amorphous oxide with a metal composition of In:Ga:Zn = 5:1:6, O atom (neighbours In at 2.05 Å (which has 5 O), In at 2.15 Å (5 O), In at 2.31 Å (6 O), In at 2.54 Å (6 O); 2.59 Å from the defect) at an O vacancy (charge +2; the missing O was bonded to 3 In and 1 Zn; nearest metals In at 2.4 Å, In at 2.5 Å, Zn at 2.7 Å, In at 2.9 Å and Zn at 3.1 Å), convolved with a 1 eV broadening function, energies calibrated on the observed peak of ZnO / r2SCAN with a full core hole (remark: not checked against measurements; a learned potential made the glass) / O K-edge absorption cross section at the 1st of 2 peaks 0.84 Mb / oxygen K-edge photoabsorption cross section at peak 2 of 2 0.71 Mb
amorphous oxide with a metal composition of In:Ga:Zn = 5:1:3, O atom (neighbours Ga at 1.86 Å (which has 4 O), In at 2.10 Å (5 O), In at 2.27 Å (6 O); 2.73 Å from the defect) at an O vacancy (charge +2; the missing O was bonded to 1 In, 1 Ga and 2 Zn; nearest metals Zn at 2.0 Å, Zn at 2.3 Å, In at 2.6 Å, Ga at 2.9 Å and Ga at 3.2 Å), convolved with a 1 eV broadening function, energies calibrated on the observed peak of ZnO / r2SCAN with half a core hole (remark: not checked against measurements; a learned potential made the glass; includes a lasting rearrangement of the glass) / O K-edge absorption cross section at the 1st of 4 peaks 1.21 Mb / oxygen K-edge photoabsorption cross section at peak 2 of 4 0.99 Mb / maximum cross-section of the 3rd of 4 peaks in the O K-edge absorption spectrum 0.86 Mb / O K-edge XAS intensity at the top of peak 4 of 4 (as a cross section) 0.45 Mb
a-InGaZnO$_4$ obtained at a quenching rate of 3 K ps⁻¹, O atom (neighbours Zn at 1.97 Å (which has 4 O), In at 2.08 Å (5 O), In at 2.17 Å (6 O)), melt-quench model no. 1, without defects, 1 eV smearing, energy calibration from the experimental ZnO peak position / r2SCAN with a full core hole (remark: not checked against measurements; a learned potential made the glass) / O K-edge absorption cross section at the 1st of 3 peaks 0.97 Mb / oxygen K-edge photoabsorption cross section at peak 2 of 3 0.78 Mb / maximum cross-section of the 3rd of 3 peaks in the O K-edge absorption spectrum 0.48 Mb
amorphous InGaO_x (In/Ga = 1/1), O atom (neighbours Ga at 1.84 Å (which has 4 O), In at 2.08 Å (6 O), In at 2.23 Å (7 O), In at 2.37 Å (6 O)), melt-quench model no. 4, without defects, 1 eV smearing, energy calibration from the experimental ZnO peak position / r2SCAN with half a core hole (remark: not checked against measurements; a learned potential made the glass) / O K-edge absorption cross section at the 1st of 2 peaks 0.85 Mb / oxygen K-edge photoabsorption cross section at peak 2 of 2 1.08 Mb
amorphous oxide with a metal composition of In:Ga:Zn = 1:3:6, O atom (neighbours Ga at 1.83 Å (which has 4 O), Zn at 1.89 Å (4 O), Zn at 1.95 Å (4 O)), melt-quench model no. 2, without defects, 1 eV smearing, energy calibration from the experimental ZnO peak position / r2SCAN with half a core hole (remark: not checked against measurements; a learned potential made the glass) / O K-edge absorption cross section at the 1st of 3 peaks 0.99 Mb / oxygen K-edge photoabsorption cross section at peak 2 of 3 1.22 Mb / maximum cross-section of the 3rd of 3 peaks in the O K-edge absorption spectrum 0.53 Mb
amorphous In-Ga-Zn oxide (In:Ga:Zn = 1:1:2), O atom (neighbours Zn at 1.94 Å (which has 4 O), Zn at 1.94 Å (4 O), Zn at 2.00 Å (4 O), In at 2.25 Å (5 O)), defect-free, quenched sample 1, 1 eV broadening, energy scale calibrated to ZnO's measured peak / r2SCAN with a full core hole (remark: not checked against measurements; a learned potential made the glass) / O K-edge absorption cross section at the 1st of 3 peaks 0.96 Mb / oxygen K-edge photoabsorption cross section at peak 2 of 3 0.88 Mb / maximum cross-section of the 3rd of 3 peaks in the O K-edge absorption spectrum 0.43 Mb
amorphous oxide with a metal composition of In:Ga:Zn = 4:2:3, O atom (neighbours Ga at 1.82 Å (which has 4 O), Ga at 1.85 Å (4 O), In at 2.07 Å (5 O); 2.33 Å from the defect) at an O vacancy (charge +2; the missing O was bonded to 2 In, 1 Ga and 1 Zn; nearest metals Ga at 2.0 Å, In at 2.1 Å, In at 2.5 Å, Zn at 2.6 Å and Zn at 3.2 Å), convolved with a 1 eV broadening function, energies calibrated on the observed peak of ZnO / LAK with a full core hole on r2SCAN geometries (remark: not checked against measurements; a learned potential made the glass) / O K-edge XAS cross section at the maximum of the sole peak 0.92 Mb
amorphous In-Ga-Zn oxide (In:Ga:Zn = 2:1:2), O atom (neighbours Ga at 1.92 Å (which has 5 O), Zn at 2.00 Å (4 O), In at 2.04 Å (5 O)), defect-free, quenched sample 2, 1 eV broadening, energy scale calibrated to ZnO's measured peak / r2SCAN with a full core hole (remark: not checked against measurements; a learned potential made the glass) / O K-edge absorption cross section at the 1st of 5 peaks 1.18 Mb / oxygen K-edge photoabsorption cross section at peak 2 of 5 0.48 Mb / maximum cross-section of the 3rd of 5 peaks in the O K-edge absorption spectrum 0.50 Mb / O K-edge XAS intensity at the top of peak 4 of 5 (as a cross section) 0.52 Mb / O K-edge XAS intensity at the top of peak 5 of 5 (as a cross section) 0.51 Mb